ScHf10N12 in R3m, compare: mixture by BEEF-vdW against the same mixture -> E(compound) − E(competing-phase mixture) in BEEF-vdW 73 meV/atom
Ni3Sb2Se2 in P-3m1, compare: mixture by BEEF-vdW against the same mixture -> E(compound) − E(competing-phase mixture) in BEEF-vdW 22 meV/atom
LaAlF6 in R-3, compare: mixture by BEEF-vdW against the same mixture -> E(compound) − E(competing-phase mixture) in BEEF-vdW 57 meV/atom